Computed values

Within transition-state theory on HSE06-D3(BJ)//r²SCAN+rVV10, the reaction Hf-O-H* + ZrCl4 → Hf-O-ZrCl3* + HCl (next cycle's ligand exchange; following O-H* + HfCl4 → O-HfCl3* + HCl and then O-HfCl3* + H2O → O-HfCl2(OH)* + HCl and then O-HfCl2(OH)* + H2O → O-HfCl(OH)2* + HCl and then O-HfCl(OH)2* + H2O → O-Hf(OH)3* + HCl; the grafted Hf is bonded to one O and one OH of the surface) on α-cristobalite SiO<sub>2</sub>(101) terminated by 4.9 non-geminal single silanol groups per nm² (A = 1.63 nm² per surface cell) (remark: r2SCAN+rVV10 missed its lab check on barriers; a lower path may exist; the products lie above the transition state) is found to have a log10 k (s⁻¹) for barrier crossing from the adsorbed state, 100 °C of -1.9, a log10 k (s⁻¹) for barrier crossing from the adsorbed state, 200 °C of 1.2, a log10 k (s⁻¹) for barrier crossing from the adsorbed state, 300 °C of 3.2 and a log10 k (s⁻¹) for barrier crossing from the adsorbed state, 400 °C of 4.6.